{"formula": "SnP2O6F2", "sg": "P-3, no. 147", "xc": "r2SCAN+rVV10", "shortest P–O distance [Å]": 1.52, "shortest P–F distance [Å]": 1.54, "shortest Sn–O distance [Å]": 2.03}
{"formula": "Co3Ni2O8", "sg": "P-1, no. 2", "xc": "r2SCAN+U", "shortest Co–O distance [Å]": 1.79, "shortest Ni–O distance [Å]": 1.93}